DFT results

HfMoTi2S8 [P3m1, No. 156]
functional: rVV10
remark: without LO-TO splitting
highest optical phonon frequency at Γ: 365 1/cm

Ba2AuAs [Fm-3m, No. 225]
functional: MS2
remark: doubtful: it includes the strain energy of another functional's geometry
E_f: -0.93 eV atom⁻¹

Ag3TaSe2Te2 [Cmm2]
functional: DFT (PBEsol)
volume per atom: 29.8 A^3/atom

ZnLaPt [P4/nmm, No. 129]
functional: MACE-MPA-0 (machine-learned potential)
remark: without LO-TO splitting
highest optical phonon frequency at Γ: 143 1/cm

LaCuAuGe2 [I-4m2, No. 119]
functional: DFT (PBEsol)
ρλ perpendicular to the c-axis: 18.43 10⁻¹⁶ Ω m²
ρ0λ along c: 16.64 10⁻¹⁶ Ω m²
polycrystalline Poisson's ratio ν (Hill average): 0.325
polycrystalline longitudinal sound velocity: 4.130 km s⁻¹
shear sound speed (polycrystalline): 2.102 km s⁻¹
Debye temperature from elastic constants: 262.8 K

Hf2W [I4/mmm]
functional: rMS-RPBEl
volume per atom: 19.6 A^3/atom

chalcopyrite CdSnP2 [I-42d]
functional: MACE-MPA-0 (machine-learned potential)
volume per atom: 26.3 A^3/atom

HfTaCu [I4mm]
functional: PET-MAD-S 1.6 (machine-learned potential)
remark: without LO-TO splitting
highest optical phonon frequency at Γ: 181 1/cm

RbYTe2 [R3m, No. 160]
functional: SCAN
E_f: -1.59 eV atom⁻¹

TaPtAl [I4mm, No. 107]
functional: SOGGA
ρλ perpendicular to the c-axis: 17.83 10⁻¹⁶ Ω m²
ρ0λ along c: 30.34 10⁻¹⁶ Ω m²

Rb2SrCd2O4 [C2/m, No. 12]
functional: r2SCAN+D3(BJ)
⟨ε∞⟩: 3.510
long-wavelength refractive index n∞ averaged over polarisation directions: 1.873

AlHf4N4 [I4/m, No. 87]
functional: DFT (r2SCAN)
electronic density of states near the Fermi level (within about 0.2 eV): 0.418 states/eV per atom

barium orthogermanate [Ama2, No. 40]
functional: DFT (PBEsol)
volume per atom: 17.6 A^3/atom

TiNb2CN2 [I4/mmm, No. 139]
functional: DFT (PBEsol)
volume per atom: 10.4 A^3/atom

PbC2N2S2 [P-1, No. 2]
functional: r2SCAN+rVV10
theoretical density: 4.134 g/cm³
average nearest-neighbor distance: 1.511 Å
a-axis lattice constant: 4.022 Å
lattice constant b: 5.887 Å
c: 10.98 Å
mean Pb-site bond distance (CN = 2): 2.610 Å
lab value: PbC2N2S2 (monoclinic, C2/c): density = 3.82 g/cm³

Sr2OS [R-3m, No. 166], fixed Ba2OS cell
functional: DFT (PBEsol)
remark: without LO-TO splitting
highest optical phonon frequency at Γ: 262 1/cm

RuPdAlGa [Pmmm, No. 47]
functional: PET-OMAD-S (machine-learned potential)
E_f: -0.69 eV atom⁻¹

potassium hexafluororuthenate(V) [R-3, No. 148]
functional: DFT (LDA)
magnetization M: 0.38 μ_B/atom

Zn4Se2STe [Pm]
functional: r2SCAN+D4
remark: doubtful: it includes the strain energy of another functional's geometry
E_f: -0.77 eV atom⁻¹

Hf2Pd3Ag [P4mm]
functional: MACE-MPA-0 (machine-learned potential)
Voigt–Reuss–Hill shear modulus: 56.76 GPa
E_VRH: 151.5 GPa
C11: 195.1 GPa
C12: 146.0 GPa
C13: 108.8 GPa
C33: 256.8 GPa

Nb2Pt [I4/mcm], -0.8% biaxial strain in the (001) plane
functional: DFT (PBEsol)
remark: without LO-TO splitting
highest optical phonon frequency at Γ: 266 1/cm

In3AlAs2Sb2 [P3m1, No. 156], -1% uniaxial strain parallel to [0001]
functional: DFT (r2SCAN)
a-axis lattice constant: 4.399 Å
c: 14.37 Å
theoretical density: 5.272 g/cm³
average nearest-neighbor distance: 2.642 Å
shortest Sb nearest-neighbour distance: 2.758 Å
maximum distance from Sb to its first-shell neighbors: 2.819 Å

AgGa2Ge [P4/mmm], on the lattice of MgGa2Ge
functional: hybrid DFT (HSE06)
electronic density of states near the Fermi level (within about 0.2 eV): 0.327 states/eV per atom

TiNb2Mn [Immm, No. 71]
functional: hybrid DFT (HSE06)
electronic density of states near the Fermi level (within about 0.2 eV): 0.533 states/eV per atom
mean magnitude of the group velocity on the Fermi surface: 4.912 10⁵ m/s